{"formula": "Al5P3Sb2", "sg": "Imm2, orthorhombic", "case": "(100) slab, 6.1 Å film", "xc": "LDA", "electron affinity [eV]": 5.24}
{"formula": "Sr2Sb2O2Se3", "sg": "C2/m, monoclinic", "xc": "r²SCAN", "mean electron effective mass [m_e]": 0.31}
{"formula": "Y6Zn5Sn", "sg": "C2/m", "xc": "r2SCAN+rVV10", "density of states within about 0.4 eV of the Fermi level [states/eV per atom]": 0.658}
{"formula": "Sn2Si5", "sg": "C2/m, monoclinic", "xc": "PBEsol", "volume [Å³/atom]": 23.7}
{"formula": "Hg2Cd3Se3S2", "sg": "Cm, monoclinic", "xc": "PET-MAD-S 1.6 (machine-learned potential)", "transverse speed of sound in a polycrystal [km/s]": 1.515, "elastic Debye temperature [K]": 168.0}
{"formula": "NiCoSrP2", "sg": "I-4m2, tetragonal", "case": "(100) slab, 7.6 Å film", "xc": "LDA", "density of states within about 0.2 eV of the Fermi level [states/eV per atom]": 0.571, "largest spin moment on one atom [μB]": 0.000}
{"formula": "Pt2Co", "sg": "I4_1/amd, tetragonal", "case": "(001) slab, 22.9 Å film", "xc": "MEAM (force field)", "surface energy [J/m2]": 2.26}
{"formula": "Y5SiSe4", "sg": "I4/m, tetragonal", "case": "(100) slab, 18.1 Å film", "xc": "r²SCAN", "surface energy [J/m2]": 0.99}
{"formula": "Sn4Mn", "sg": "Fmmm, orthorhombic", "case": "neutral interstitial oxygen (O_i), 30-atom cell, Mn-rich", "xc": "HSE06", "remark": "doubtful: it includes the strain energy of another functional's geometry", "formation energy [eV]": -0.89}
{"formula": "SrAu10Zn2", "sg": "P-1", "case": "neutral Au vacancy (site 3 of 6), 26-atom cell", "xc": "PBEsol", "density of states within about 0.4 eV of the Fermi level [states/eV per atom]": 0.305}
{"formula": "WZn2MgO6", "sg": "R3, rhombohedral", "case": "copper atom occupying a zinc lattice site (CuZn) (3-fold site), 1 in 8", "xc": "AM05", "remark": "doubtful: the run may have ended in a false, metastable or unconverged electronic or spin state", "theoretical widest gap near the Fermi level [eV]": 1.800, "theoretical gap between filled and empty levels [eV]": 0.000}
{"formula": "Ni2Se3", "sg": "R-3c, rhombohedral", "xc": "HSE06", "density of states within about 0.2 eV of the Fermi level [states/eV per atom]": 0.440}